Simulation summary

Bi2RuFeO6 in R3 by PBEsol -> magnetic moment per atom 0.39 Bohr magnetons per atom
O1-CoO2 in P-3m1, sheet, 1 layer by rev-vdW-DF2 -> magnetic moment per atom 0.33 Bohr magnetons per atom
CoCu4 (1 0 0) in #12, film 7.3 angstroms in thickness by PBEsol -> magnetic moment per atom 0.31 Bohr magnetons per atom
cobalt aluminide, (001) thin film, roughly 12 angstroms thick, using the ordered phase's crystallographic axes, outermost aluminum atoms replaced by silver by optB86b-vdW -> magnetic moment per atom 0.33 Bohr magnetons per atom
Ru2FePb (1 1 0) in #225, film 4.4 angstroms in thickness by PBE -> magnetic moment per atom 0.66 Bohr magnetons per atom
Cr3S4-type tricobalt tetraselenide (0 0 1), film 5.3 angstroms in thickness by LDA -> magnetic moment per atom 0.18 Bohr magnetons per atom
ferric oxide in #167 by HSE06 -> magnetic moment per atom 0.40 Bohr magnetons per atom; vs experiment: Fe2O3 (γ): saturation moment per atom = 0.46 μB (0 K)
NiPt, (100) thin film, film thickness ~9 Å, {111}-oriented with respect to the parent cubic axes, Pd in place of the outermost Pt by PBE -> magnetic moment per atom 0.55 Bohr magnetons per atom
diiron arsenide in #129 by PBEsol -> magnetic moment per atom 1.05 Bohr magnetons per atom
MnFeNi2 in #123 by PBE -> magnetic moment per atom 1.88 Bohr magnetons per atom
CoCu2 (11-20) in #164, film 3.7 angstroms in thickness by PBEsol -> magnetic moment per atom 0.62 Bohr magnetons per atom
Co in Fm-3m, (001) surface, 5.2 Å film by PW91 -> magnetic moment per atom 1.77 Bohr magnetons per atom